Calculated properties

The band of the O-H stretch of hydrogen-bonded OH bonded to Si (the lower in wavenumber of 2 such; one mode per cell) at the reacting site before the step Sn-O-H* + HfCl4 → Sn-O-HfCl3* + HCl (earlier: SnCl4 binds at O-H and loses Cl as HCl, then H2O replaces the grafted group's Cl with OH, releasing HCl (three times)) on (101)-oriented alpha-cristobalite SiO2 with 4.9 Q3 Si-OH surface sites per nm² (1.6 nm² per periodic cell) was studied in r²SCAN+rVV10 (remark: not checked against measurements), where its infrared intensity I⊥ (per cell, field perpendicular to the surface plane) equals 130 km/mol.
Within rev-vdW-DF2, the band of the bend of CH bonded to two C, Ir and Pt (the 3rd highest in wavenumber of 4 such; one mode per cell) at the reacting site after the step Pt(MeCp)Me3 → C9H15Pt* + H* (Pt(MeCp)Me3 dissociates at a C-H bond of the ring's methyl) on Ir(111), with a quarter layer of O in fcc hollows (2×2) (1.0 nm² per periodic cell) (remark: not checked against measurements; the product may have lower forms) is found to have an infrared intensity I⊥ (per cell, field perpendicular to the surface plane) of 3.5 km/mol.
Within DFT (PBEsol), the band of the Si-H stretch of SiH bonded to three Si (4 modes per cell) at the reacting site after the step SiCl4(g) → SiCl3* + Cl* (at two bonded surface atoms (bare Si and bare Si)) on otherwise H-saturated Si(110) surface (1.3 nm² per periodic cell) (remark: not checked against measurements; the product may have lower forms) is found to have an infrared intensity I⊥ (per cell, field perpendicular to the surface plane) of 9.2 km/mol.
The band of the antisymmetric C-H stretch of CH3 bonded to N (the lower in wavenumber of 2 such; 2 modes per cell) at the reacting site after the step N-H* + Mo(NtBu)2(NMe2)2 → N-Mo(NtBu)2(NMe2)* + HNMe2 on β-phase Si3N4 (0001) surface with areal densities of 6.0 NH2/nm² and 6.0 NH/nm² (1.5 nm² per periodic cell) was studied in r²SCAN+rVV10 (remark: not checked against measurements; the product may have lower forms), where its infrared intensity I⊥ (per cell, field perpendicular to the surface plane) equals 15 km/mol.